Computed values

| Compound | Space group | Theory | Result |
|---|---|---|---|
| NiAu5Ga4 | C2/m | r²SCAN | imaginary dielectric function ε_2 (interband only) at 0.5 eV 101; imaginary dielectric function ε_2 (interband only) at 0.75 eV 69; imaginary dielectric function ε_2 (interband only) at 1 eV 44; imaginary dielectric function ε_2 (interband only) at 1.25 eV 35; imaginary dielectric function ε_2 (interband only) at 1.5 eV 29; imaginary dielectric function ε_2 (interband only) at 2 eV 19 |
| ZrRuPtIn | I-4m2 | r²SCAN | imaginary dielectric function ε_2 (interband only) at 0.5 eV 12; imaginary dielectric function ε_2 (interband only) at 0.75 eV 13; imaginary dielectric function ε_2 (interband only) at 1 eV 14; imaginary dielectric function ε_2 (interband only) at 1.25 eV 15; imaginary dielectric function ε_2 (interband only) at 1.5 eV 17; imaginary dielectric function ε_2 (interband only) at 2 eV 26 |
| MoNi2Pt6 | C2/m | r²SCAN | imaginary dielectric function ε_2 (interband only) at 3 eV 16; imaginary dielectric function ε_2 (interband only) at 5 eV 6.3 |
| trigonal BaSrPd | P3m1, #156 | r2SCAN+rVV10 | imaginary dielectric function ε_2 (interband only) at 3 eV 4.6; imaginary dielectric function ε_2 (interband only) at 5 eV 3.3 |
| hexagonal CaRh3GeSi | P-6m2, #187 | r²SCAN | imaginary dielectric function ε_2 (interband only) at 3 eV 7.6; imaginary dielectric function ε_2 (interband only) at 5 eV 6.5 |
| orthorhombic YMg6Zn6 | Immm, #71 | r²SCAN | imaginary dielectric function ε_2 (interband only) at 0.5 eV 92; imaginary dielectric function ε_2 (interband only) at 0.75 eV 72; imaginary dielectric function ε_2 (interband only) at 1 eV 54; imaginary dielectric function ε_2 (interband only) at 1.25 eV 45; imaginary dielectric function ε_2 (interband only) at 1.5 eV 48; imaginary dielectric function ε_2 (interband only) at 2 eV 30 |
| orthorhombic YSn5 | Pmmn, #59 | r²SCAN | imaginary dielectric function ε_2 (interband only) at 0.5 eV 123; imaginary dielectric function ε_2 (interband only) at 0.75 eV 80; imaginary dielectric function ε_2 (interband only) at 1 eV 73; imaginary dielectric function ε_2 (interband only) at 1.25 eV 67; imaginary dielectric function ε_2 (interband only) at 1.5 eV 55; imaginary dielectric function ε_2 (interband only) at 2 eV 37 |
| monoclinic Ba3Ca2Bi4 | C2/m, #12 | r2SCAN+rVV10 | imaginary dielectric function ε_2 (interband only) at 3 eV 12; imaginary dielectric function ε_2 (interband only) at 5 eV 6.1 |
| tetragonal Sc4HfRh5 | P4/mmm, #123 | r²SCAN | imaginary dielectric function ε_2 (interband only) at 3 eV 6.8; imaginary dielectric function ε_2 (interband only) at 5 eV 13 |
| MnRh4Ir | Cmmm | r²SCAN | imaginary dielectric function ε_2 (interband only) at 3 eV 22; imaginary dielectric function ε_2 (interband only) at 5 eV 4.9 |
| La2Pt3Zn4Ga | P-4m2 | r²SCAN | imaginary dielectric function ε_2 (interband only) at 3 eV 12; imaginary dielectric function ε_2 (interband only) at 5 eV 6.0 |
| orthorhombic Ti3GeO | Cmcm, #63 | r²SCAN | imaginary dielectric function ε_2 (interband only) at 3 eV 13; imaginary dielectric function ε_2 (interband only) at 5 eV 10 |
| orthorhombic Mg5Al2 | Ibam, #72 | r²SCAN | imaginary dielectric function ε_2 (interband only) at 3 eV 7.3; imaginary dielectric function ε_2 (interband only) at 5 eV 1.2 |
| orthorhombic Fe2Co3Si | Cmmm, #65 | r²SCAN | imaginary dielectric function ε_2 (interband only) at 3 eV 17; imaginary dielectric function ε_2 (interband only) at 5 eV 6.5 |
| tetragonal MgZn2Ga2 | I4/mmm, #139 | r²SCAN | imaginary dielectric function ε_2 (interband only) at 3 eV 25; imaginary dielectric function ε_2 (interband only) at 5 eV 3.4 |
| monoclinic VW2Mo2 | C2/m, #12 | r²SCAN | imaginary dielectric function ε_2 (interband only) at 3 eV 22; imaginary dielectric function ε_2 (interband only) at 5 eV 21 |
| Y4Ga2O | I4/mmm | r²SCAN | imaginary dielectric function ε_2 (interband only) at 0.5 eV 23; imaginary dielectric function ε_2 (interband only) at 0.75 eV 33; imaginary dielectric function ε_2 (interband only) at 1 eV 34; imaginary dielectric function ε_2 (interband only) at 1.25 eV 32; imaginary dielectric function ε_2 (interband only) at 1.5 eV 27; imaginary dielectric function ε_2 (interband only) at 2 eV 15 |
| tetragonal La2Te | I4/mmm, #139 | r2SCAN+rVV10 | imaginary dielectric function ε_2 (interband only) at 3 eV 4.9; imaginary dielectric function ε_2 (interband only) at 5 eV 10 |
| cubic ScMgAl4 | F-43m, #216 | r²SCAN | imaginary dielectric function ε_2 (interband only) at 3 eV 23; imaginary dielectric function ε_2 (interband only) at 5 eV 5.9 |
| Ca2RhPd | P4/mmm | r²SCAN | imaginary dielectric function ε_2 (interband only) at 0.5 eV 38; imaginary dielectric function ε_2 (interband only) at 0.75 eV 41; imaginary dielectric function ε_2 (interband only) at 1 eV 34; imaginary dielectric function ε_2 (interband only) at 1.25 eV 23; imaginary dielectric function ε_2 (interband only) at 1.5 eV 16; imaginary dielectric function ε_2 (interband only) at 2 eV 9.8 |
| orthorhombic Mg6Ag2In | Immm, #71 | r²SCAN | imaginary dielectric function ε_2 (interband only) at 0.5 eV 151; imaginary dielectric function ε_2 (interband only) at 0.75 eV 106; imaginary dielectric function ε_2 (interband only) at 1 eV 74; imaginary dielectric function ε_2 (interband only) at 1.25 eV 49; imaginary dielectric function ε_2 (interband only) at 1.5 eV 32; imaginary dielectric function ε_2 (interband only) at 2 eV 15 |
| tetragonal Ba2Pt3ZnGa4 | P-4m2, #115 | r²SCAN | imaginary dielectric function ε_2 (interband only) at 0.5 eV 70; imaginary dielectric function ε_2 (interband only) at 0.75 eV 47; imaginary dielectric function ε_2 (interband only) at 1 eV 31; imaginary dielectric function ε_2 (interband only) at 1.25 eV 23; imaginary dielectric function ε_2 (interband only) at 1.5 eV 23; imaginary dielectric function ε_2 (interband only) at 2 eV 16 |
| orthorhombic SrLaPd2Ge4 | Amm2, #38 | r²SCAN | imaginary dielectric function ε_2 (interband only) at 3 eV 10; imaginary dielectric function ε_2 (interband only) at 5 eV 7.7 |
| tetragonal BaPtAgSb2 | P4/nmm, #129 | r2SCAN+rVV10 | imaginary dielectric function ε_2 (interband only) at 3 eV 11; imaginary dielectric function ε_2 (interband only) at 5 eV 7.1 |